Simulation summary

crystal & space group & theory & number of electrons in occupied 5d states per La atom & number of electrons in occupied 4f states per La atom & band center ε_4f − E$_F$ of occupied La states [eV] & number of electrons in occupied 3d states per Cr atom & band center ε_3d − E$_F$ of occupied Cr states [eV] & number of electrons in occupied 2p states per C atom \\
\hline
La2Cr2C3 & C2/m & r²SCAN & 2.1 & 0.2 & -2.14 & 4.9 & -2.66 & 3.2 \\